First-principles data

Crystal & Case & Functional & Remark & Stable charge state q for EF anywhere in the In0.5Ga0.5As band gap [e] \\
\hline
As dangling bond (backed by one Al, one Ga and one In) with added H near the interface of Al2O3 on As-terminated In0.5Ga0.5As(001) & in In0.5Ga0.5As, 0.8 Å from the lower As-terminated In0.5Ga0.5As(001)/Al2O3 interface (no. 2) & HISS & one site in one model; shallow levels aren't counted; a lower structure may be missing & 0.00 \\